DFT results

We ran PBE on La3PdAl3Ge2 in P-62m and found that its mass per unit volume is 6.03 g/cm³, its energy above the lowest-energy combination of other phases is 16 meV atom⁻¹, its crystal binding energy relative to isolated atoms is 4.55 eV atom⁻¹ and its N(EF) is 0.48 per eV per atom.
When Li2HfCl6 in C2/m is calculated with r2SCAN+rVV10, the mass per unit volume is 3.35 g/cm³, the energy above the lowest-energy combination of other phases is -30 meV atom⁻¹ and the crystal binding energy relative to isolated atoms is 4.16 eV atom⁻¹.
When SnInP in P3m1 is calculated with r2SCAN, the mass per unit volume is 5.06 g/cm³, the energy above the lowest-energy combination of other phases is 84 meV atom⁻¹, the crystal binding energy relative to isolated atoms is 3.18 eV atom⁻¹ and the N(EF) is 0.04 per eV per atom.
We ran rev-vdW-DF2 on Nb2LiO4H in R-3m and found that its mass per unit volume is 5.67 g/cm³ and its energy above the lowest-energy combination of other phases is 14 meV atom⁻¹.
When La2TeF4 in R-3m is calculated with r2SCAN, the mass per unit volume is 6.31 g/cm³, the energy above the lowest-energy combination of other phases is -12 meV atom⁻¹ and the crystal binding energy relative to isolated atoms is 5.85 eV atom⁻¹.
We ran r2SCAN on AlCuK2F6 in I4/mmm and found that its mass per unit volume is 3.50 g/cm³ and its crystal binding energy relative to isolated atoms is 4.48 eV atom⁻¹.
We ran r2SCAN on Cs2SiB4O9 in C2 and found that its mass per unit volume is 3.51 g/cm³, its energy above the lowest-energy combination of other phases is -10 meV atom⁻¹ and its crystal binding energy relative to isolated atoms is 6.19 eV atom⁻¹.
We ran r2SCAN on Li3Mg2Pd3Ge3 in P3m1 and found that its mass per unit volume is 5.93 g/cm³, its crystal binding energy relative to isolated atoms is 3.44 eV atom⁻¹ and its N(EF) is 0.301 per eV per atom.
When CLYC (CLYC) is calculated with r2SCAN, the mass per unit volume is 3.30 g/cm³ and the crystal binding energy relative to isolated atoms is 3.95 eV atom⁻¹. Experiment gives Cs2LiYCl6 (Fm-3m) a density of 3.31 g/cm³.
When Sb2OS2 (antimony oxysulfide) in P4/nmm is calculated with optB86b-vdW, the mass per unit volume is 5.34 g/cm³ and the energy above the lowest-energy combination of other phases is 32 meV atom⁻¹. Experiment gives Sb2OS2 (kermesite, P-1) a density of 4.6 g/cm³ (specific gravity of natural mineral).
We ran r2SCAN+rVV10 on AuOCl (gold oxychloride) in P2_1/c and found that its mass per unit volume is 7.22 g/cm³, its energy above the lowest-energy combination of other phases is 52 meV atom⁻¹ and its crystal binding energy relative to isolated atoms is 2.93 eV atom⁻¹.
We ran r2SCAN+D4 on TaNbNF7 in Ima2 and found that its mass per unit volume is 4.75 g/cm³.
We ran r2SCAN on CdReCO6 in P-1 and found that its mass per unit volume is 4.36 g/cm³ and its crystal binding energy relative to isolated atoms is 5.23 eV atom⁻¹.
When Cs3NbO4 in I-42m is calculated with r2SCAN, the mass per unit volume is 4.44 g/cm³, the energy above the lowest-energy combination of other phases is 44 meV atom⁻¹ and the crystal binding energy relative to isolated atoms is 4.81 eV atom⁻¹.
When Ag2LiIBr2 in I-4m2 is calculated with r2SCAN+rVV10, the mass per unit volume is 4.81 g/cm³, the energy above the lowest-energy combination of other phases is 43 meV atom⁻¹ and the crystal binding energy relative to isolated atoms is 2.83 eV atom⁻¹.
We ran r2SCAN+rVV10 on HgBr2 in I-42d and found that its mass per unit volume is 6.17 g/cm³ and its crystal binding energy relative to isolated atoms is 1.73 eV atom⁻¹. When HgBr2 (Cmc21) is measured, the density is 6.1 g/cm³ and the cohesive energy is 1.57 eV per atom (heats of formation).